Calculated properties

Formula & Symmetry & System & Functional & Remark & Result \\
\hline
hydroxylated α-Al2O3(0001) (15.3 bridging OH/nm²) & - & O atom (in F4HMoO; bonded to H and Mo; accepting 2 H bonds from O) of the adsorbed product of the step O-MoF5* + H2O → O-MoF4(OH)* + HF (earlier: MoF6 binds at O-H and loses F as HF), adsorbate coverage of 0.73 per nm² & r2SCAN+rVV10 & the product may have lower forms & bond length O-H 0.97 Å; bond length O-Mo 1.93 Å; shortest hydrogen-bond length from H to its acceptor (accepted from O) 1.93 Å; height above the adsorbate-free surface's top heavy atom 2.4 Å \\
Al3 Sc1 & Pm-3m, #221 & Ti on Sc's site at the antiphase boundary on (111), displacement vector 1/2[1-10] & r2SCAN & - & Bader charge of Ti (on the site nearest the fault plane) 0.89 e; distance from Ti to its nearest atom (on the site nearest the fault plane) 2.733 Å; Bader charge of Ti (far from the fault) 0.94 e; distance from Ti to its nearest atom (far from the fault) 2.847 Å; relaxation volume (far from the fault) -6.7 Å³ \\
gas-phase dissociative ionization e⁻ + Bi(NMe2)3 → Bi(NMe2)2⁺ + NMe2 + 2 e⁻ & - & - & PBE0-D3(BJ)//ωB97X-D3(BJ) & not checked against measurements & thermochemical threshold energy at 0 K 7.94 eV \\
bixbyite In2O3 & Ia-3 & Fe on In's site, charge +1, spin 2, on the In site with 6 O at a mean 2.19 Å, about C2 symmetry, nucleus: In with 6 O at 2.17 to 2.21 Å, 3.36 Å from the atom with the most spin, mean of 2 alike & PBEsol on HSE06 geometries & the isotropic part lacks core polarization & isotropic ¹¹⁵In hyperfine coupling a 6.62 MHz; axial ¹¹⁵In hyperfine coupling b (A∥ = a + 2b) 0.61 MHz \\
H-terminated Si(110) except at the reaction site & - & reaction SiHCl3(g) → SiCl3* + H* (dissociative adsorption) at two bonded surface atoms (bare Si and bare Si), cell cross-section 1.25 nm² parallel to the surface & HSE06-D3(BJ)//r2SCAN+rVV10 with a ωB97M-V cluster correction & r2SCAN+rVV10 missed its lab check on barriers & activation barrier (from the adsorbed state) 0.67 eV; transition-state energy (relative to the separated reactants) 0.19 eV; reverse barrier 2.53 eV; overall barrier (largest rise from any state to a later one) 0.67 eV \\
In2O3:Sn (Ia-3, 6.25% of In sites, [Sn] = 1.9×10²¹ cm⁻³) & - & periodic supercell, dopant charge state q = 0, site next to 6 O, undoped r2SCAN cell parameters, site point group -3, SOC not included & LAK on r2SCAN geometries & not checked against measurements; another form is close in energy, and other methods may prefer it & Fermi level above the conduction band edge (undoped host with as many electrons in rigid bands) 1.654 eV; density of states at the Fermi level (undoped host with as many electrons in rigid bands) 2.4e+21 per eV per cm³ \\
the gas-phase dissociation AlMe(OiPr)⁻ → AlMe + OiPr⁻ & - & - & ωB97M-V//ωB97X-D3(BJ) & not checked against measurements & dissociation energy at 0 K 2.74 eV \\
molecular N2 interstitial defect in a-InGaZnO4 cooled at a rate of 270 K ps⁻¹ & - & at a void-edge site hosting molecular N2 at q = 0, neither N coordinated to a metal, EF = EC, N2 gas reference & HISS & a learned potential made the glass; not checked against measurements; without dispersion; one site in one model & formation energy (charge 0) 0.16 eV \\
Si2 V1 & P6222, #180 & (11-20) facet, outer planes as cut: V2Si2/Si2/VSi2/V2Si4 at depths of 0.0/0.1/1.2/2.3 Å & optB88-vdW//rev-vdW-DF2 & not checked against measurements & surface energy 2.06 J/m² \\
α-cristobalite SiO2(101) with a single-silanol density of 4.9 nm⁻² & - & band of the torsion of CH3 bonded to N (3 modes per cell) at the reacting site before the step O-Hf(C5H5)(NMe2)2* → O-HfH(C5H5)(NMe2)* + MeN=CH2 (earlier: HfCp(NMe2)3 binds at O-H and loses NMe2 as HNMe2), cell covering 1.6 square nanometres & rev-vdW-DF2 & such values missed their lab check in r2SCAN+rVV10; less sure, as it couples to atoms that were held & harmonic wavenumber (intensity-weighted mean) 312 cm-1 \\
tetragonal PbTiO3 & - & Cr_Pb & r2SCAN & - & unpaired electrons (charge +3) 1; unpaired electrons (charge +1) 3; unpaired electrons (charge 0) 4; local moment on the Cr atom (charge +3, in its PAW sphere) 1.06 μB; local moment on the Cr atom (charge +1, in its PAW sphere) 2.65 μB; local moment on the Cr atom (charge 0, in its PAW sphere) 3.17 μB \\
4H-SiC & - & H_i, 4H polytype, charge +1, Cs symmetry, local vibrational mode: the 3rd highest of 3, mostly of atoms other than the defect's H, in a phonon gap & r2SCAN & its lab check passed, but had no case like this & isotope shift of the harmonic wavenumber (¹³C in place of ¹²C at a C 1.11 Å from the defect's H) -16.8 cm-1 \\
isolated slab with 5 metal-atom layers built from bulk ferroelectric Pca21 HfO2 in the (111) orientation & - & polarization along c, fluorine substituted for oxygen 2:1 on both surfaces, 4 O replaced per surface per 45 Å² cell & r2SCAN+rVV10 & not checked against measurements & effective coordination number in cation layer 1 (counted from the polarization's positive face) 6.4; effective coordination number in cation layer 2 (counted from the polarization's positive face) 6.6; effective coordination number in cation layer 3 (counted from the polarization's positive face) 6.6; effective coordination number in cation layer 4 (counted from the polarization's positive face) 6.2; effective coordination number in cation layer 5 (counted from the polarization's positive face) 6.4 \\
ScF3(100) at its fivefold site & - & reaction Sc* + 3 F* + HI(g) → Sc vacancy + ScF2I(g) + HF(g) at a top Sc atom (originally bonded to 5 F), simulation cell with a 1.62 nm² cross-section parallel to the surface & RPBE//r2SCAN+rVV10 & r2SCAN+rVV10 missed its lab check on which materials etch; the vacancy's form may be peculiar to r2SCAN+rVV10 & overall reaction energy per atom removed 4.84 eV \\
a-InGaZnO (In:Ga:Zn = 1:3:6) & - & Zn atom (bonded to 4 O; 3.80 Å from the defect) at an O vacancy holding one H (charge +1; as H on metal; the missing O was bonded to 1 In and 2 Zn; nearest metals Zn at 1.9 Å, In at 2.1 Å, Zn at 2.4 Å, Zn at 3.0 Å and Zn at 3.0 Å) & r2SCAN & not checked against measurements; a learned potential made the glass; without the cell's charged background, about 0.2 eV higher per unit of positive charge; with the core hole its sign may differ & initial-state Zn 1s binding-energy shift (relative to its element's mean in the defect-free film) -0.03 eV; initial-state Zn 1s binding-energy shift (relative to the same atom without the defect) 0.10 eV \\
wurtzite GaN & P63mc & Ga on N's site, net spin 3 μB at charge +1 and 2 μB at charge 0 & HISS + one-dimensional multiphonon theory with HSE06 coupling & from an extrapolated curve; other routes probably dominate; such values missed their lab check badly, and real capture can be far faster & direct multiphonon capture cross-section at 300 K (electron capture at charge +1) 2.5e-19 cm² \\
elementary step MoOBr2* + * → MoOBr* + Br* on Mo(110) & - & - & r2SCAN+rVV10//rev-vdW-DF2 & this method puts whole depositions too far uphill & reaction energy (each species adsorbed separately) -0.72 eV \\
gas-phase dissociation triaz⁺ → (CH3)2CHNN + NiPr⁺ (rearranged) & - & parent molecule: the neutral radical of the 1,3-diisopropyltriazenido ligand & ωB97M-V//ωB97X-D3(BJ) & not checked against measurements & dissociation energy at 0 K 1.48 eV \\
CpH adsorbed on bare Ir(111) & - & undissociated, 0.98 molecules/nm² & rev-vdW-DF2 & the same calculation in r2SCAN+rVV10 missed its lab check & adsorption energy (negative if bound) -2.28 eV \\
zinc-blende Ge0.5Si0.5 & - & C_i, dopant-favourable growth limit, μ_C − μ_C(elemental) = -0.59 eV & r2SCAN with HSE06 band edges & a lower state may be missing; not checked against measurements & formation energy with Fermi level at valence band top (charge +1) 4.21 eV; formation energy with Fermi level at valence band top (charge 0) 4.57 eV; formation energy with Fermi level at valence band top (charge -1) 5.45 eV; formation energy with Fermi level at valence band top (charge -2) 6.69 eV; formation energy with Fermi level in mid gap 4.57 eV \\
ordered Hf0.5Zr0.5O2 & Cmmm, #65 & Ta_i & HSE06 & a lower state may be missing; a charge may not be stable; the carriers may be the host's own; a further charge may be stable; this method missed its lab check & lowest stable charge -3 e \\
NiAl(110) slab, Al/Ni-terminated, with adsorbed atomic B & - & - & optB88-vdW//rev-vdW-DF2 & the same calculation in rev-vdW-DF2 missed its lab check & formation energy (against BH3(g) and H2(g)) -0.26 eV \\
gas-phase reaction ZrCl3(NEtMe) → ZrCl3 + NEtMe & - & - & a collision-limit estimate on ωB97M(2)//PBE0-D3(BJ) & not checked against measurements & log10 of an upper bound on the high-pressure rate constant in s⁻¹ (200 °C) -23.0; log10 of an upper bound on the high-pressure rate constant in s⁻¹ (300 °C) -15.6; log10 of an upper bound on the high-pressure rate constant in s⁻¹ (400 °C) -10.5 \\
the gas-phase reaction GeH2Cl2 → GeH2Cl + Cl & - & - & ωB97M-V//PBE0-D3(BJ) & - & bond dissociation enthalpy at 298 K 396.5 kJ/mol; Gibbs energy of reaction at 298 K and 1 bar 355 kJ/mol; Gibbs energy of reaction at 500 K and 1 bar 326 kJ/mol; Gibbs energy of reaction at 700 K and 1 bar 298 kJ/mol \\